First-principles data

Crystal & Space group & Case & Functional & Remark & Result \\
\hline
PtIr₂Sc₄ & R3̄m & - & PET-MAD-S 1.6 (machine-learned potential) & - & atomic volume 18.8 Å^3/atom \\
NiAl2O4 & I41/amd & Fe substituting for Al, 1 in 8 & DFT-PBEsol & - & cell parameter a 5.699 Å; c-axis length 8.061 Å; average of the 6 shortest interatomic distances from the doping site 1.907 Å; change in cell volume per atom -0.328 % \\
Ti₃Si₂Ge₄ & C2 & - & DFT (LDA) & doubtful: it includes the strain energy of another functional's geometry & excess enthalpy over a mechanical mixture of P6222 TiSi₂ and P6222 TiGe₂ 16.60 meV/atom \\
Ag₂RhMg₆ & P3̄m1 & - & vdW-DF & - & computed band-gap energy 0.00 eV \\